DFT results

- hafnium zirconium titanium nitride (HfZr2Ti3N6) [C2/m], -1.5% biaxial strain in the (001) plane, other dimensions held: DFT-r2SCAN avg. NN distance rNN 2.174 Å, smallest first-neighbour distance of nitrogen 2.156 Å, longest center-to-vertex distance in the N coordination polyhedron 2.229 Å
- Ge2PbC3, sheet, +2.4% biaxial strain in its plane: DFT-PBEsol avg. NN distance rNN 1.964 Å, height difference Δz between the highest and lowest atoms 7.526 Å, smallest first-neighbour distance of carbon 1.810 Å, longest center-to-vertex distance in the C coordination polyhedron 2.000 Å
- intermetallic AuInSn [I4mm], on the lattice of CuInSn: PBE+D3(BJ) avg. NN distance rNN 2.923 Å, average nearest-neighbor distance at the 12-coordinate Au site 3.006 Å
- Ta3CN2 [Amm2], +1.5% biaxial strain in the (010) plane, other dimensions held: DFT-PBEsol avg. NN distance rNN 2.102 Å, smallest first-neighbour distance of nitrogen 2.043 Å, longest center-to-vertex distance in the N coordination polyhedron 2.198 Å
- barium lead titanium oxide (BaPbTi2O6) [I4mm], +1.6% biaxial strain in the (001) plane, other dimensions held: DFT-PBEsol avg. NN distance rNN 2.050 Å, smallest first-neighbour distance of barium 2.770 Å, longest center-to-vertex distance in the Ba coordination polyhedron 2.971 Å
- In2Al3P4As [R3m], on the lattice of Ga2Al3P4As: DFT-r2SCAN avg. NN distance rNN 2.336 Å, average nearest-neighbor distance at the 4-coordinate In site 2.455 Å
- Si2CGe [Pmm2], +6.75% shear strain between [100] and [001]: DFT-PBE avg. NN distance rNN 2.083 Å, smallest first-neighbour distance of carbon 1.965 Å, longest center-to-vertex distance in the C coordination polyhedron 2.106 Å
- β-iron monoboride [Pnma], +2% biaxial strain in the (001) plane, other dimensions held: DFT-PBE avg. NN distance rNN 1.982 Å, smallest first-neighbour distance of boron 1.812 Å, longest center-to-vertex distance in the B coordination polyhedron 1.812 Å